Calculated properties

Ni(CH3CH(CH2)NCHCHNCH(CH3)CH3) adsorbed on Ni-terminated δ-Ni2Si(100) (axes b < a < c) | rev-vdW-DF2 | longest nickel-nitrogen bond length in the adsorbate 2.05 angstrom | longest carbon-nitrogen bond length in the adsorbate 1.50 angstrom